DFT results

| Compound | Space group | Theory | Bulk modulus [GPa] |
|---|---|---|---|
| HgBa2O2Cl2 | C2/m | MACE-MPA-0+D3(BJ) (machine-learned potential) | 39 |
| Ni3CuPr2B4 | C222 | PET-OMat-S (machine-learned potential) | 119 |
| Rh3ZrY2 | P-3m1 | PBEsol | 134 |
| NbPt2 | I4/mmm | HSEsol | 281 |